Relaxed structures from a DFT study of Mo at the Σ3 (112)[1-10] symmetric tilt grain boundary in fcc Cu

They can include metastable forms and reference structures, such as a clean host or a free molecule. Learned potentials proposed many of the starting structures, and made any amorphous part.

A periodic cell (Cu231Mo), relaxed in r2SCAN with the first 20 atoms held:
232
Lattice="5.0567 6.1932 0 -5.0567 6.1932 0 0 0 42.5377" pbc="T T T"
Cu 0 0.061 0.922
Cu -1.264 4.151 0.874
Cu 1.264 4.15 0.874
Cu -2.528 6.254 0.922
Cu 0 6.254 0.922
Cu 2.528 6.254 0.922
Cu -1.264 10.344 0.874
Cu 1.264 10.344 0.874
Cu -2.529 3.63 40.982
Cu 0 3.63 40.982
Cu 2.529 3.63 40.982
Cu 0 9.823 40.982
Cu -3.793 5.758 41.424
Cu -1.264 5.758 41.424
Cu 1.264 5.758 41.424
Cu 3.793 5.758 41.424
Cu -1.264 1.926 42.401
Cu 1.264 1.926 42.401
Cu -1.264 8.119 42.401
Cu 1.264 8.119 42.401
Cu 0.002 2.329 2.023
Cu -2.527 8.522 2.024
Cu 0.001 8.522 2.024
Cu 2.529 8.522 2.023
Cu -3.791 6.581 2.956
Cu -1.262 6.58 2.956
Cu 1.266 6.581 2.956
Cu 3.794 6.58 2.957
Cu -2.526 4.496 3.234
Cu 0.003 4.496 3.234
Cu 2.532 4.496 3.234
Cu 0.002 10.689 3.234
Cu -1.262 2.534 4.206
Cu 1.266 2.535 4.208
Cu -1.262 8.728 4.208
Cu 1.267 8.729 4.208
Cu 0.001 0.486 5.028
Cu -2.527 6.68 5.027
Cu 0.002 6.679 5.027
Cu 2.53 6.679 5.028
Cu -1.264 4.615 5.549
Cu 1.265 4.615 5.551
Cu -1.263 10.808 5.553
Cu 1.264 10.809 5.551
Cu 0 2.581 6.392
Cu -2.528 8.775 6.394
Cu 0.001 8.775 6.394
Cu 2.529 8.774 6.392
Cu -3.793 6.704 7.153
Cu -1.265 6.704 7.152
Cu 1.263 6.704 7.154
Cu 3.792 6.704 7.153
Cu -2.531 4.644 7.794
Cu -0.002 4.644 7.794
Cu 2.526 4.644 7.798
Cu -0.002 10.837 7.798
Cu -1.266 2.59 8.577
Cu 1.261 2.591 8.577
Cu -1.267 8.784 8.578
Cu 1.263 8.784 8.577
Cu -0.004 0.524 9.314
Cu -2.532 6.717 9.314
Cu -0.004 6.717 9.314
Cu 2.525 6.717 9.315
Cu -3.797 4.657 10.007
Cu -1.269 4.656 10.001
Cu 1.258 4.657 10.007
Cu 3.788 4.656 10.008
Cu -0.005 2.598 10.764
Cu -2.535 8.79 10.762
Cu -0.004 8.79 10.762
Cu 2.523 8.791 10.764
Cu -3.799 6.729 11.492
Cu -1.27 6.726 11.493
Cu 1.258 6.729 11.492
Cu 3.786 6.728 11.493
Cu -2.532 4.666 12.197
Cu -0.011 4.665 12.197
Cu 2.52 4.665 12.199
Cu -0.006 10.858 12.199
Cu -1.272 2.605 12.957
Cu 1.255 2.606 12.957
Cu -1.272 8.797 12.951
Cu 1.259 8.799 12.957
Cu -0.008 0.543 13.675
Cu -2.537 6.737 13.674
Cu -0.008 6.737 13.674
Cu 2.519 6.737 13.676
Cu -3.793 4.673 14.377
Cu -1.273 4.674 14.39
Cu 1.245 4.673 14.377
Cu 3.783 4.672 14.378
Cu -0.015 2.611 15.163
Cu -2.54 8.804 15.152
Cu -0.008 8.804 15.152
Cu 2.523 8.804 15.163
Cu -3.8 6.749 15.856
Cu -1.275 6.746 15.854
Cu 1.251 6.749 15.856
Cu 3.782 6.746 15.861
Cu 2.502 4.679 16.533
Cu 0.005 10.873 16.534
Cu -2.54 4.678 16.57
Cu -0.011 4.679 16.571
Cu -1.276 2.635 17.401
Cu 1.248 2.617 17.377
Cu -1.277 8.805 17.361
Cu 1.257 8.81 17.377
Cu -0.009 0.582 18.024
Cu -2.545 6.752 18.025
Cu -0.008 6.753 18.025
Cu 2.513 6.775 18.023
Cu 3.78 4.699 18.637
Cu -1.277 4.698 18.742
Cu 1.27 4.68 18.735
Cu 1.233 10.872 18.735
Cu -2.553 8.82 19.649
Cu -0.002 8.821 19.648
Cu -0.011 2.674 19.693
Cu 2.514 8.867 19.693
Cu 3.781 6.754 20.143
Cu -3.812 6.709 20.156
Cu -1.277 6.73 20.172
Cu 1.259 6.711 20.156
Cu -1.277 4.366 21.131
Cu 1.212 4.363 21.139
Mo -1.276 10.557 21.091
Cu 1.291 10.555 21.139
Cu -1.277 2.151 22.119
Cu 1.28 2.152 22.115
Cu 1.222 8.345 22.117
Cu 0.005 0.07 22.231
Cu -2.545 6.211 22.212
Cu -0.009 6.212 22.212
Cu 2.499 6.263 22.23
Cu -1.279 8.286 22.229
Cu -2.535 3.941 23.311
Cu -0.021 3.94 23.311
Cu 2.502 3.955 23.331
Cu -0.001 10.147 23.332
Cu -1.278 5.89 24.247
Cu -3.799 5.886 24.256
Cu 1.244 5.886 24.255
Cu 3.779 5.89 24.254
Cu -0.009 1.782 24.507
Cu -2.551 7.972 24.538
Cu -0.006 7.971 24.539
Cu 2.509 7.975 24.505
Cu -1.278 3.738 25.496
Cu 1.242 3.745 25.513
Cu -1.278 9.928 25.507
Cu 1.259 9.937 25.513
Cu -2.539 5.789 26.325
Cu -0.016 5.788 26.325
Cu 2.517 5.788 26.324
Cu -0.015 11.981 26.324
Cu -1.277 1.661 26.831
Cu 1.249 1.66 26.844
Cu -1.276 7.852 26.849
Cu 1.254 7.853 26.843
Cu -2.535 3.693 27.692
Cu -0.018 3.693 27.692
Cu 2.514 3.693 27.69
Cu -0.01 9.886 27.69
Cu -3.803 5.767 28.448
Cu -1.275 5.764 28.449
Cu 1.252 5.767 28.448
Cu 3.782 5.764 28.449
Cu -0.011 1.633 29.087
Cu -2.538 7.826 29.093
Cu -0.01 7.826 29.093
Cu 2.52 7.826 29.087
Cu -1.274 3.687 29.881
Cu 1.253 3.689 29.87
Cu -1.274 9.88 29.874
Cu 1.256 9.882 29.87
Cu -2.536 5.756 30.611
Cu -0.009 5.756 30.611
Cu 2.519 5.756 30.61
Cu -0.008 11.949 30.61
Cu -1.272 1.624 31.301
Cu 1.256 1.625 31.299
Cu -1.272 7.817 31.305
Cu 1.258 7.818 31.299
Cu -2.537 3.685 32.062
Cu -0.005 3.685 32.062
Cu 2.52 3.685 32.058
Cu -0.006 9.878 32.059
Cu -3.798 5.75 32.788
Cu -1.27 5.748 32.789
Cu 1.258 5.749 32.787
Cu 3.787 5.748 32.787
Cu -0.006 1.619 33.495
Cu -2.535 7.812 33.495
Cu -0.003 7.812 33.494
Cu 2.524 7.812 33.495
Cu -1.269 9.873 34.25
Cu -1.269 3.68 34.252
Cu 1.26 3.68 34.253
Cu 1.259 9.874 34.253
Cu -2.532 5.742 34.969
Cu -0.004 5.742 34.969
Cu 2.524 5.743 34.968
Cu -0.004 11.936 34.968
Cu -1.267 1.615 35.68
Cu 1.261 1.615 35.68
Cu -1.267 7.807 35.677
Cu 1.261 7.809 35.68
Cu -2.531 3.676 36.456
Cu -0.003 3.676 36.456
Cu 2.527 3.676 36.455
Cu -0.004 9.87 36.456
Cu -3.794 5.734 37.146
Cu -1.266 5.734 37.147
Cu 1.262 5.734 37.145
Cu 3.791 5.734 37.145
Cu -0.001 1.611 37.854
Cu -2.529 7.804 37.852
Cu -0.002 7.805 37.852
Cu 2.528 7.804 37.854
Cu -1.265 3.67 38.681
Cu 1.264 3.67 38.68
Cu -1.265 9.864 38.682
Cu 1.263 9.864 38.68
Cu -2.529 5.722 39.307
Cu 0 5.722 39.307
Cu 2.529 5.722 39.306
Cu 0 11.915 39.306
Cu -1.263 1.607 40.014
Cu 1.266 1.607 40.012
Cu -1.263 7.8 40.013
Cu 1.265 7.801 40.012

A periodic cell (Cu231Mo), relaxed in r2SCAN with the first 20 atoms held:
232
Lattice="5.0567 6.1932 0 -5.0567 6.1932 0 0 0 42.5377" pbc="T T T"
Cu 0 0.061 0.922
Cu -1.264 4.151 0.874
Cu 1.264 4.15 0.874
Cu -2.528 6.254 0.922
Cu 0 6.254 0.922
Cu 2.528 6.254 0.922
Cu -1.264 10.344 0.874
Cu 1.264 10.344 0.874
Cu -2.529 3.63 40.982
Cu 0 3.63 40.982
Cu 2.529 3.63 40.982
Cu 0 9.823 40.982
Cu -3.793 5.758 41.424
Cu -1.264 5.758 41.424
Cu 1.264 5.758 41.424
Cu 3.793 5.758 41.424
Cu -1.264 1.926 42.401
Cu 1.264 1.926 42.401
Cu -1.264 8.119 42.401
Cu 1.264 8.119 42.401
Cu 0.001 2.329 2.023
Cu -2.527 8.522 2.024
Cu 0.001 8.523 2.024
Cu 2.53 8.522 2.022
Cu -3.791 6.582 2.957
Cu -1.262 6.582 2.956
Cu 1.266 6.582 2.957
Cu 3.794 6.582 2.958
Cu -2.525 4.497 3.233
Cu 0.003 4.497 3.232
Cu 2.532 4.497 3.233
Cu 0.003 10.69 3.233
Cu -1.262 2.538 4.207
Cu 1.266 2.538 4.207
Cu -1.262 8.731 4.21
Cu 1.267 8.731 4.207
Cu 0.002 0.49 5.029
Cu -2.526 6.683 5.028
Cu 0.001 6.683 5.028
Cu 2.53 6.683 5.029
Cu 1.265 4.619 5.549
Cu 1.264 10.812 5.55
Cu -1.263 4.619 5.551
Cu -1.263 10.812 5.552
Cu 0 2.586 6.393
Cu -2.529 8.779 6.393
Cu 0.002 8.779 6.393
Cu 2.53 8.778 6.394
Cu -3.792 6.71 7.154
Cu -1.265 6.708 7.154
Cu 1.263 6.709 7.154
Cu 3.792 6.709 7.154
Cu -2.532 4.649 7.794
Cu -0.001 4.649 7.794
Cu 2.526 4.649 7.796
Cu -0.002 10.842 7.797
Cu -1.266 2.596 8.58
Cu 1.261 2.596 8.579
Cu -1.267 8.789 8.575
Cu 1.262 8.789 8.578
Cu -0.003 0.529 9.315
Cu -2.531 6.723 9.317
Cu -0.004 6.723 9.317
Cu 2.525 6.723 9.315
Cu -3.798 4.663 10.008
Cu -1.269 4.662 9.998
Cu 1.259 4.663 10.008
Cu 3.788 4.662 10.006
Cu -0.005 2.603 10.767
Cu -2.533 8.797 10.763
Cu -0.005 8.797 10.762
Cu 2.524 8.797 10.767
Cu -3.799 6.735 11.495
Cu -1.27 6.736 11.495
Cu 1.259 6.735 11.495
Cu 3.787 6.733 11.492
Cu -2.531 4.672 12.193
Cu -0.012 4.672 12.193
Cu 2.521 4.673 12.2
Cu -0.007 10.867 12.2
Cu -1.272 2.607 12.961
Cu 1.255 2.613 12.957
Cu -1.272 8.806 12.953
Cu 1.258 8.806 12.956
Cu -0.01 0.552 13.683
Cu -2.537 6.745 13.676
Cu -0.007 6.745 13.676
Cu 2.522 6.746 13.683
Cu -3.795 4.684 14.374
Cu -1.273 4.673 14.377
Cu 1.248 4.684 14.374
Cu 3.783 4.682 14.382
Cu -0.007 2.621 15.169
Cu -2.54 8.812 15.151
Cu -0.009 8.812 15.15
Cu 2.515 8.814 15.169
Cu -1.274 6.744 15.848
Cu -3.798 6.761 15.863
Cu 1.249 6.761 15.863
Cu 3.783 6.763 15.868
Cu 2.51 4.691 16.547
Cu -0.002 10.885 16.546
Cu -2.53 4.686 16.555
Cu -0.019 4.686 16.556
Cu -1.275 2.63 17.395
Cu 1.273 2.637 17.39
Cu -1.275 8.79 17.358
Cu 1.234 8.829 17.39
Cu 0.008 0.6 18.032
Cu -2.53 6.764 18.036
Cu -0.019 6.764 18.036
Cu 2.5 6.792 18.032
Cu -3.755 4.673 18.719
Cu -1.273 4.674 18.733
Cu 1.209 4.673 18.722
Mo 3.785 4.683 18.803
Cu -0.005 2.659 19.71
Cu -2.544 8.8 19.747
Cu -0.005 8.8 19.745
Cu 2.513 8.852 19.709
Cu -3.821 6.684 20.164
Cu -1.274 6.691 20.168
Cu 1.271 6.684 20.164
Cu 3.782 6.778 20.203
Cu -1.276 4.339 21.13
Cu 1.278 4.336 21.129
Cu 1.227 10.528 21.128
Cu -1.277 10.518 21.244
Cu -1.279 2.135 22.172
Cu 1.251 2.109 22.152
Cu -2.548 6.192 22.199
Cu -0.005 6.192 22.199
Cu 2.519 6.208 22.221
Cu 5.042 6.208 22.221
Cu -1.278 8.285 22.184
Cu 1.25 8.301 22.153
Cu -2.55 3.943 23.3
Cu -0.007 3.943 23.3
Cu 2.503 3.926 23.341
Cu -0.003 10.118 23.341
Cu -3.807 5.876 24.248
Cu -1.278 5.879 24.237
Cu 1.25 5.875 24.248
Cu 3.779 5.871 24.256
Cu -0.017 1.77 24.51
Cu -2.544 7.956 24.534
Cu -0.014 7.956 24.535
Cu 2.515 7.963 24.511
Cu -1.279 3.731 25.484
Cu 1.242 3.724 25.506
Cu -1.279 9.92 25.509
Cu 1.257 9.918 25.506
Cu -2.541 5.78 26.315
Cu -0.015 5.78 26.315
Cu 2.512 5.777 26.322
Cu -0.012 11.97 26.322
Cu 1.249 1.649 26.844
Cu -1.277 1.651 26.836
Cu 1.253 7.842 26.844
Cu -1.278 7.845 26.852
Cu -2.536 3.687 27.685
Cu -0.018 3.687 27.685
Cu 2.513 3.687 27.688
Cu -0.011 9.88 27.688
Cu -3.803 5.759 28.447
Cu -1.276 5.761 28.443
Cu 1.251 5.759 28.447
Cu 3.78 5.761 28.447
Cu -0.011 1.627 29.088
Cu -2.54 7.821 29.091
Cu -0.009 7.821 29.091
Cu 2.518 7.821 29.089
Cu -1.275 3.683 29.873
Cu 1.252 3.682 29.87
Cu -1.274 9.876 29.87
Cu 1.256 9.876 29.87
Cu -2.537 5.751 30.608
Cu -0.01 5.75 30.607
Cu 2.519 5.75 30.609
Cu -0.009 11.944 30.609
Cu -1.272 1.62 31.299
Cu 1.256 1.618 31.301
Cu -1.272 7.812 31.298
Cu 1.257 7.811 31.301
Cu -2.537 3.68 32.058
Cu -0.007 3.68 32.058
Cu 2.52 3.679 32.056
Cu -0.008 9.873 32.056
Cu -3.799 5.743 32.786
Cu -1.271 5.744 32.786
Cu 1.257 5.743 32.786
Cu 3.786 5.744 32.786
Cu -0.006 1.615 33.494
Cu -2.534 7.808 33.493
Cu -0.006 7.808 33.493
Cu 2.523 7.808 33.494
Cu -1.27 9.87 34.249
Cu -1.27 3.677 34.25
Cu 1.259 3.676 34.251
Cu 1.258 9.869 34.251
Cu -2.533 5.739 34.968
Cu -0.005 5.739 34.968
Cu 2.524 5.739 34.967
Cu -0.004 11.932 34.967
Cu -1.268 1.612 35.679
Cu 1.261 1.611 35.678
Cu -1.268 7.805 35.678
Cu 1.26 7.805 35.678
Cu -2.532 3.673 36.454
Cu -0.003 3.673 36.454
Cu 2.526 3.674 36.455
Cu -0.004 9.867 36.455
Cu -3.795 5.731 37.145
Cu -1.267 5.732 37.145
Cu 1.262 5.732 37.145
Cu 3.79 5.731 37.144
Cu -0.001 1.609 37.853
Cu -2.53 7.803 37.853
Cu -0.001 7.803 37.852
Cu 2.527 7.802 37.853
Cu -1.265 3.669 38.68
Cu 1.264 3.669 38.68
Cu -1.265 9.862 38.68
Cu 1.263 9.862 38.68
Cu -2.529 5.72 39.307
Cu 0 5.721 39.306
Cu 2.528 5.72 39.306
Cu -0.001 11.914 39.306
Cu -1.263 1.606 40.013
Cu 1.265 1.607 40.013
Cu -1.263 7.8 40.013
Cu 1.265 7.8 40.013

A periodic cell (Cu231Mo), relaxed in r2SCAN with the first 20 atoms held:
232
Lattice="5.0567 6.1932 0 -5.0567 6.1932 0 0 0 42.5377" pbc="T T T"
Cu 0 0.061 0.922
Cu -1.264 4.151 0.874
Cu 1.264 4.15 0.874
Cu -2.528 6.254 0.922
Cu 0 6.254 0.922
Cu 2.528 6.254 0.922
Cu -1.264 10.344 0.874
Cu 1.264 10.344 0.874
Cu -2.529 3.63 40.982
Cu 0 3.63 40.982
Cu 2.529 3.63 40.982
Cu 0 9.823 40.982
Cu -3.793 5.758 41.424
Cu -1.264 5.758 41.424
Cu 1.264 5.758 41.424
Cu 3.793 5.758 41.424
Cu -1.264 1.926 42.401
Cu 1.264 1.926 42.401
Cu -1.264 8.119 42.401
Cu 1.264 8.119 42.401
Cu 0.001 2.337 2.021
Cu -2.527 8.53 2.022
Cu 0.002 8.53 2.022
Cu 2.53 8.53 2.023
Cu -3.791 6.603 2.963
Cu -1.262 6.603 2.963
Cu 1.266 6.602 2.962
Cu 3.795 6.602 2.962
Cu -2.525 4.519 3.214
Cu 0.003 4.519 3.217
Cu 2.532 4.519 3.216
Cu 0.003 10.712 3.217
Cu -1.261 2.575 4.203
Cu 1.267 2.575 4.203
Cu -1.261 8.768 4.203
Cu 1.267 8.768 4.203
Cu 0.002 0.542 5.033
Cu -2.526 6.736 5.033
Cu 0.002 6.735 5.033
Cu 2.53 6.736 5.031
Cu -3.791 4.672 5.534
Cu -1.263 4.672 5.533
Cu 1.266 4.672 5.535
Cu 3.794 4.672 5.535
Cu 0.001 2.649 6.388
Cu -2.527 8.842 6.387
Cu 0.001 8.842 6.389
Cu 2.53 8.842 6.388
Cu -3.792 6.779 7.154
Cu -1.264 6.779 7.154
Cu 1.266 6.778 7.153
Cu 3.792 6.778 7.153
Cu -2.53 4.721 7.784
Cu -0.002 4.721 7.784
Cu 2.527 4.721 7.786
Cu -0.001 10.914 7.784
Cu -1.266 2.675 8.572
Cu 1.263 2.675 8.572
Cu -1.266 8.869 8.573
Cu 1.263 8.868 8.572
Cu -0.004 0.612 9.31
Cu -2.531 6.806 9.314
Cu -0.001 6.806 9.31
Cu 2.526 6.807 9.314
Cu -3.795 4.75 9.998
Cu -1.268 4.75 9.997
Cu 1.26 4.75 9.997
Cu 3.789 4.75 9.997
Cu -0.004 2.696 10.757
Cu -2.532 8.891 10.76
Cu -0.003 8.89 10.758
Cu 2.525 8.891 10.759
Cu -3.8 6.832 11.486
Cu -1.266 6.832 11.486
Cu 1.26 6.832 11.489
Cu 3.788 6.833 11.49
Cu -2.534 4.775 12.194
Cu -0.005 4.772 12.19
Cu 2.523 4.775 12.19
Cu -0.006 10.966 12.19
Cu -1.269 2.719 12.951
Cu 1.258 2.719 12.952
Cu -1.27 8.912 12.952
Cu 1.258 8.912 12.951
Cu -0.008 0.661 13.672
Cu -2.535 6.855 13.659
Cu -0.005 6.854 13.671
Cu 2.522 6.856 13.671
Cu -3.802 4.795 14.377
Cu -1.269 4.795 14.377
Cu 1.258 4.796 14.376
Cu 3.784 4.796 14.376
Cu -0.008 2.738 15.155
Cu -2.536 8.936 15.156
Cu -0.008 8.931 15.155
Cu 2.52 8.934 15.153
Cu -3.795 6.882 15.84
Cu -1.279 6.882 15.839
Cu 1.258 6.882 15.851
Cu 3.781 6.882 15.852
Cu -2.537 4.814 16.546
Cu -0.009 4.815 16.547
Cu -0.01 11.008 16.548
Cu 2.519 4.82 16.553
Cu -1.275 2.764 17.383
Cu 1.254 2.768 17.381
Cu -1.275 8.962 17.381
Cu 1.255 8.957 17.383
Cu 0.002 0.713 17.996
Cu -2.539 6.913 18.011
Cu -0.023 6.908 17.995
Cu 2.518 6.915 18.025
Cu -3.797 4.839 18.707
Cu -1.28 4.839 18.707
Cu 1.25 4.838 18.707
Cu 3.785 4.838 18.707
Cu -0.016 2.817 19.668
Cu -2.541 9.022 19.674
Cu -0.009 9.012 19.667
Cu 2.516 9.01 19.699
Cu -3.788 6.891 20.146
Cu -1.291 6.892 20.146
Cu 1.215 6.87 20.125
Cu 3.818 6.868 20.125
Cu 1.229 4.528 21.097
Cu -1.284 4.589 21.096
Cu -1.258 10.72 21.098
Cu 1.254 10.781 21.097
Cu -1.238 2.373 22.02
Cu 1.208 8.565 22.022
Cu 1.266 2.316 22.056
Cu -1.295 8.509 22.057
Cu 0.014 0.221 22.253
Cu -2.542 6.401 22.264
Cu -0.041 6.414 22.253
Mo 2.517 6.414 22.262
Cu -2.543 4.104 23.265
Cu 0.002 4.13 23.276
Cu 2.513 4.064 23.307
Cu -0.032 10.322 23.277
Cu -3.81 5.977 24.318
Cu -1.276 5.977 24.317
Cu -0.018 1.894 24.355
Cu 1.238 5.985 24.382
Cu 3.789 5.984 24.384
Cu -2.544 8.055 24.419
Cu -0.014 8.087 24.357
Cu 2.513 8.102 24.378
Cu 1.242 3.748 25.477
Cu -1.276 3.764 25.465
Cu -1.273 9.941 25.478
Cu 1.245 9.957 25.465
Cu -2.544 5.741 26.364
Cu -0.032 5.738 26.398
Cu 2.513 5.727 26.4
Cu 0.003 11.931 26.4
Cu -1.28 1.625 26.738
Cu 1.248 1.626 26.748
Cu -1.278 7.819 26.75
Cu 1.25 7.819 26.738
Cu -2.543 3.621 27.658
Cu -0.016 3.62 27.665
Cu 2.514 3.619 27.675
Cu -0.013 9.812 27.666
Cu -3.794 5.692 28.477
Cu -1.289 5.692 28.476
Cu 1.246 5.692 28.473
Cu 3.784 5.691 28.473
Cu -0.01 1.566 29.042
Cu -2.541 7.76 29.045
Cu -0.014 7.759 29.042
Cu 2.516 7.754 29.036
Cu -1.277 3.613 29.855
Cu 1.251 3.614 29.862
Cu -1.275 9.807 29.862
Cu 1.253 9.807 29.854
Cu -2.539 5.691 30.625
Cu -0.013 5.691 30.61
Cu 2.517 5.688 30.611
Cu -0.009 11.884 30.61
Cu -1.273 1.562 31.273
Cu 1.255 1.562 31.278
Cu -1.274 7.756 31.278
Cu 1.255 7.755 31.273
Cu -2.537 3.624 32.046
Cu -0.011 3.624 32.048
Cu -0.008 9.817 32.048
Cu 2.519 3.623 32.051
Cu -3.803 5.694 32.786
Cu -1.27 5.694 32.786
Cu 1.256 5.694 32.78
Cu 3.785 5.694 32.781
Cu -0.007 1.569 33.48
Cu -2.535 7.761 33.483
Cu -0.006 7.761 33.48
Cu 2.522 7.762 33.479
Cu -1.272 3.634 34.243
Cu 1.258 3.634 34.243
Cu -1.27 9.827 34.243
Cu 1.259 9.827 34.243
Cu -2.534 5.701 34.963
Cu -0.004 5.701 34.964
Cu 2.523 5.702 34.961
Cu -0.007 11.895 34.964
Cu -1.268 1.578 35.671
Cu 1.26 1.578 35.672
Cu -1.268 7.771 35.672
Cu 1.26 7.771 35.671
Cu -2.532 3.644 36.45
Cu -0.004 3.644 36.449
Cu 2.524 3.644 36.448
Cu -0.003 9.838 36.449
Cu -3.795 5.706 37.141
Cu -1.267 5.706 37.141
Cu 1.262 5.706 37.142
Cu 3.789 5.706 37.142
Cu -0.002 1.588 37.85
Cu -0.002 7.782 37.85
Cu 2.527 7.781 37.849
Cu -2.53 7.781 37.851
Cu -1.266 3.654 38.676
Cu 1.263 3.653 38.676
Cu -1.265 9.847 38.675
Cu 1.263 9.847 38.676
Cu -2.529 5.708 39.305
Cu -0.001 5.708 39.305
Cu 2.528 5.708 39.307
Cu 0 11.901 39.305
Cu -1.264 1.6 40.012
Cu 1.264 1.6 40.013
Cu -1.263 7.793 40.013
Cu 1.265 7.793 40.012
